Computed values

Within HSE06//r2SCAN+rVV10, Si(100)-(2×1), with one H on each dimer atom, after adsorbing 3.4 HF per nm² (1.18 nm² cell) (remark: a rebuilt layer, which a real surface needn't reach; r2SCAN+rVV10 missed its lab check on level shifts) is found to have a vacuum-level shift ΔE_vac from the unmodified surface, with the slab-interior potential as reference of 0.67 eV.
Within r2SCAN+rVV10, OH-terminated amorphous HfO2 (6.7 nm⁻² initially) after OH-to-Cl exchange of 0.8 nm⁻² (1.20 nm² cell) (remark: one patch of a glass that a learned potential made) is found to have a vacuum-level shift ΔE_vac from the unmodified surface, with the slab-interior potential as reference of 0.63 eV.